DFT results

Formula, Symmetry, Functional, Result
Sr2CaWO6, P21/c, DFT-PBE, E_form -2.81 eV per atom
CuSrTeF, P4/nmm, DFT (r2SCAN), ρ_calc 5.98 g/cm^3; ΔE vs. competing phases 11 meV atom⁻¹; cohesive energy (E_coh) 4.33 eV per atom